| formula | space group | case | method | remark | result |
|---|---|---|---|---|---|
| α-cristobalite SiO2(101) slab bearing 4.9 single silanols (≡Si-OH) per square nanometer of surface | - | band of the Ti-O stretch of O bonded to Hf and Ti (one mode per cell) at the reacting site after the step Hf-O-H* + Ti(OMe)4 → Hf-O-Ti(OMe)3* + MeOH (earlier: HfCl4 binds at O-H and loses Cl as HCl, then H2O replaces the grafted group's Cl with OH, releasing HCl (three times)), 1.6 nm² surface cell | DFT-PBEsol | such values missed their lab check in r2SCAN+rVV10; the product may have lower forms; less sure, as it couples to atoms that were held | harmonic vibrational wavenumber ν̃ 765 1/cm |
| β-Si3N4(0001) with 6.0 OH and 6.0 NH per nm² | - | band of the N-H stretch of weakly hydrogen-bonded NH bonded to two Si (one mode per cell) at the reacting site after the step O-H* + HfCl4 → O-HfCl3* + HCl, 1.5 nm² cell | rev-vdW-DF2 | such values missed their lab check in r2SCAN+rVV10; the product may have lower forms | harmonic vibrational wavenumber ν̃ 3378 1/cm |
| (NH2 + H)/AlN(10-10) at full coverage (one NH2 atop each surface Al, one H atop each surface N) | - | band of the Al-N stretch of NH2 bonded to Al (4 modes per cell) at the reacting site after the step N-H* + N-Hf(NH2)3* → (N)2Hf(NH2)2* + NH3 (earlier: HfCl4 binds at N-H and loses Cl as HCl, then NH3 replaces the grafted group's Cl with NH2, releasing HCl (three times)), 0.9 nm² surface cell | r2SCAN+rVV10 | the product may have lower forms | intensity-weighted band centre (harmonic) 749 1/cm; harmonic frequency of the deuterated isotopologue (D replacing H) 718 1/cm |
| uncovered (110) face of molybdenum | - | band of the symmetric Mo-O stretch of O bonded to C and two Mo (mixed with the skeletal bend at O bonded to C and two Mo; one mode per cell) at the reacting site after the step OMe* → H2C=O* + H* (earlier: OMe is adsorbed alone), 1.1 nm² surface cell | DFT-PBEsol | such values missed their lab check in r2SCAN+rVV10; the product may have lower forms | harmonic vibrational wavenumber ν̃ 476 1/cm |
| zinc-blende GaAs | F-43m | Si on Ga's site next to a vacancy of Ga, charge -2, Cs symmetry, local vibrational mode: the 3rd highest of 3 | HSE06 at r2SCAN's lattice | - | ω_harm (64-site cell, 1 k-point) 360 1/cm |
| H-terminated Si(100)-(2×1) (one H per dimer atom) | - | gain peak (mostly the symmetric C-H stretch of CH3 bonded to O) in the infrared difference spectrum (after less before, reacting groups only, field normal to the surface, 20 cm-1 line width) of the step Si-H* + Hf(MeCp)2Me(OMe) → Si-Hf(MeCp)2(OMe)* + CH4, 1.2 nm² surface cell | r2SCAN+rVV10 | the product may have lower forms | harmonic vibrational wavenumber ν̃ 2951 1/cm |
| amorphous InGaZnO4 with 6.9 OH per nm² | - | band of the bend of OH bonded to Ga and Mo (one mode per cell) at the reacting site before the step O-H* + O-MoO2Cl* → (O)2MoO2* + HCl (earlier: MoO2Cl2 binds at O-H and loses Cl as HCl), 1.2 nm² cell | rev-vdW-DF2 | such values missed their lab check in r2SCAN+rVV10; one small patch, and a learned potential made the glass | harmonic vibrational wavenumber ν̃ 878 1/cm |
| uncovered (111) face of iridium | - | band of the antisymmetric C-H stretch of CH3 bonded to N (the highest in wavenumber of 3 such; 2 modes per cell) at the reacting site after the step Ti(NMe2)4 → Ti(NMe2)3* + NMe2*, 1.0 nm² surface cell | DFT-PBEsol | such values missed their lab check in r2SCAN+rVV10; the product may have lower forms | intensity-weighted band centre (harmonic) 3039 1/cm |